According to WC, half-Heusler MgPdSb (space group F-43m, cubic) has a calculated VBM–CBM gap of 0.00 eV.
According to DFT (PBEsol), Heusler HfRu2Sn (space group Fm-3m, cubic) has a Voigt-Reuss-Hill Poisson ratio ν_VRH of 0.275, a longitudinal wave velocity of the polycrystalline aggregate of 5.434 km/s, a transverse wave speed c_T in a polycrystalline solid of 3.029 km/s and a Debye temperature (elastic) of 397.5 K.
At the r2SCAN meta-GGA level, CdInGaSiO6 (space group R3) shows an electron effective mass m* of 0.26 m_e.
At the DFT-LDA level, HfTiSi (space group I4/mmm, tetragonal) shows an enthalpy of formation of -0.79 eV per atom.